DFT results

OH on EtCp-precovered Mo(110) (2.3 EtCp/nm²), slab cell with a surface area of 1.75 nm² / optB88-vdW//rev-vdW-DF2 (remark: the same calculation in rev-vdW-DF2 missed its lab check on clean surfaces; the clean surface's cell may differ in width) / change in adsorption energy from the clean surface (positive if weaker) 0.22 eV
CH3CH(CH3)OH adsorbed on Ru(0001) precovered with 3.1 Me-amd per nm², 1.59 nm² cell, Me-amd: N,N'-dimethylacetamidinate / optB88-vdW//rev-vdW-DF2 (remark: the same calculation in rev-vdW-DF2 missed its lab check on clean surfaces; the clean surface's cell may differ in width; it binds differently on the clean surface) / change in adsorption energy from the clean surface (positive if weaker) 0.43 eV
CH3CH(CH3)OH adsorbed on Ir(111) precovered with 2.5 Me-amd per nm², 1.61 nm² cell, Me-amd: N,N'-dimethylacetamidinate / RPBE//rev-vdW-DF2 (remark: the same calculation in rev-vdW-DF2 missed its lab check on clean surfaces; the clean surface's cell may differ in width; it binds differently on the clean surface) / change in adsorption energy from the clean surface (positive if weaker) 0.30 eV